Q: What does PBEsol ΔSCF on HSE06 geometries give for a Si atom (bonded to 3 Si at 2.35 to 2.37 Å; 0.0 Å from the defect's centre; 0.6 Å into the Si from the interface) at a Si dangling bond (backed by three Si, a centre of the Pb family) (charge -1; 0.6 Å into the Si from the interface) in a stack of nitrided SiO<sub>2</sub> film on the Si(110) substrate (remark: atoms' shifts narrowly missed their lab check; one small model of the interface; the frozen core made Si's shifts 12% too large in test molecules)?
A: The Si 2p CLS vs. the average BE inside defect-free Si is -1.29 eV, the initial-state contribution to the Si 2p core-level shift relative to the mean line position inside the defect-free Si is -1.33 eV and the final-state contribution to the Si 2p core-level shift relative to the mean line inside defect-free Si is 0.04 eV.

Task: estimate the HSE06 ΔSCF on r2SCAN geometries result for the Zn<sub>Si</sub>–S<sub>Si</sub> center in silicon (Si) (charge 0, atom: Si with 1 S at 2.34 Å and 3 Si at 2.35 to 2.37 Å, 2.3 Å from the defect) (remark: such values missed their lab check; one k-point can split like atoms by about 0.3 eV; the frozen core may make Si's shifts 10 to 20% too large).
Answer: Si 2p core-electron binding energy shift (ΔCEBE) relative to the pristine lattice 1.10 eV

Q: What does r2SCAN ΔSCF on HSE06 geometries give for a Si atom (bonded to 1 O at 1.64 Å and 3 C at 1.88 to 1.89 Å; 2.2 Å from the defect's centre; 0.3 Å into the 4H-SiC from the interface at the C face (000-1) of 4H-SiC) at interstitial C (charge 0; 2.4 Å into the 4H-SiC from the interface at the C face (000-1) of 4H-SiC) in a stack of SiO2 on the polar faces of 4H-SiC (remark: atoms' shifts narrowly missed their lab check; one small model of the interface; the frozen core made Si's shifts 12% too large in test molecules)?
A: The Si 2p core-level shift (CLS) referenced to the same atom in the defect-free cell is 0.77 eV.

Q: What does PBEsol ΔSCF on HSE06 geometries give for a Si atom (bonded to 1 O at 1.64 Å and 3 Si at 2.43 to 2.56 Å; 1.5 Å from the defect's centre; 0.1 Å into the Si from the Si/SiO2 interface at the channel's lower face) at an O vacancy (charge 0; 1.3 Å into the amorphous SiO2 from the Si/SiO2 interface at the channel's lower face) in a stack of HfO<sub>2</sub>/SiO<sub>2</sub> gate stack on Si(001) (remark: atoms' shifts narrowly missed their lab check; one small model of the interface; the frozen core made Si's shifts 12% too large in test molecules)?
A: The Si 2p CLS vs. the average BE inside defect-free Si is 1.27 eV, the initial-state contribution to the Si 2p core-level shift relative to the mean line position inside the defect-free Si is 1.04 eV and the final-state contribution to the Si 2p core-level shift relative to the mean line inside defect-free Si is 0.23 eV.